| Formula | Symmetry | Case | Functional | Remark | Average distance between the defect Si atom and 2 neighboring O atoms [Å] |
|---|---|---|---|---|---|
| ordered Hf0.5Zr0.5O2 | Pc | Si-for-Hf substitution complexed with an O-site vacancy (Si_Hf–V_O), polar ortho. phase, Hf and Zr (001) planes stacked alternately, O site of coordination number 3, net charge 0, C1 defect symmetry | HSE06 at r2SCAN's lattice | the structure may be metastable in r2SCAN | 1.700 |